Calculated properties

H interstitial near the amorphous La₂O₃/amorphous SiO₂ interface, inside the amorphous La₂O₃ film, 1.6 Å off interface 2, +1 state bonded to 1 lanthanum and 1 oxygen, -1 state bonded to 3 lanthanum | DFT-r2SCAN (remark: one site in one model; one charge is only metastable; the H stays a proton, with its electrons on the stack's own atoms; the same calculation in HSE06 missed its lab check) | (+1/0) charge transition level above the VBM of amorphous La₂O₃ 3.77 eV